compound; symmetry; functional; remark; result
CdCrPa2O8; I-4; r²SCAN; -; "Cd-site Vzz 5.88 ×10²¹ V/m²; Cd-site field-gradient asymmetry parameter 0.00; Cr-site Vzz 3.94 ×10²¹ V/m²; Cr-site field-gradient asymmetry parameter 0.00; Cr quadrupolar coupling magnitude 14.3 MHz; max. NQR freq. (Cr) 7.15 MHz"
ZnTiF6; No. 225; r²SCAN; -; incompressibility 96 GPa
1T-ZrSe2; No. 164; r²SCAN+rVV10; -; electron band mass 0.56 m0
C12H19N3O3; No. 4; r²SCAN+rVV10; -; "conduction-band effective mass along a 3.9 m0; electron effective mass me* along the b direction 4.7 m0"
Y7Te; Cmcm; r²SCAN; -; "elastic constant C11 82.0 GPa; elastic constant C12 24.5 GPa; elastic constant C13 36.7 GPa; elastic constant C22 72.6 GPa; elastic constant C23 28.9 GPa; elastic constant C33 80.9 GPa"
K2Zn3S4; No. 72; r²SCAN; -; "conduction-band effective mass along a 0.28 m0; electron effective mass me* along the b direction 0.29 m0; electron effective mass along [001] 0.30 m0"
Hf2Cr3Co; C2/m; r²SCAN; -; "DOS at the Fermi level (SOC included) 0.71 per eV per atom; atomization energy per atom with SOC 4.54 eV/atom"
Ce7Ni3; No. 186; r²SCAN; -; "spectral width of the hyperbolic regime 0.00 eV; interband ε2 averaged over 800–2500 nm 64"
ScPd2; No. 12; r²SCAN; metallic, and in good metals electrons carry most of the heat; "bulk-to-shear modulus ratio 2.76; longitudinal speed of sound 4.92 km/s; transverse speed of sound 2.43 km/s; mean acoustic wave velocity 2.73 km/s; Debye temperature 320 K; lower limit of lattice thermal conductivity 0.84 W/(m K)"
MoSe2Cl12; Fdd2; r²SCAN+U+rVV10; -; "NN Se–Cl separation 2.17 Å; NN Mo–Cl separation 2.37 Å"
La2PtAl6Si4; No. 166; r²SCAN; -; "mean Bader atomic volume of lanthanum 23.2 Å3; mean Bader atomic volume of platinum 39.4 Å3; mean Bader atomic volume of aluminum 8.1 Å3; mean Bader atomic volume of silicon 33.9 Å3"
BaPt2Bi2; No. 139; r²SCAN+rVV10; -; "Bi quadrupolar coupling magnitude 311 MHz; max. NQR freq. (Bi) 51.9 MHz"
LaNiRhGe2; No. 119; r²SCAN; -; interband ε2 averaged over 800–2500 nm 24
perovskite CaHfS3; -; r²SCAN; -; "electron occupation of the 5d subshell per hafnium atom 2.6; electron occupation of the 3p subshell per sulfur atom 4.9; occupied S 3p band center relative to the valence band maximum -2.13 eV"
CsRbPtTe2; No. 44; r²SCAN+rVV10; -; ΔEf -0.96 eV/atom
MgNiAl; No. 62; r²SCAN; -; incompressibility 94 GPa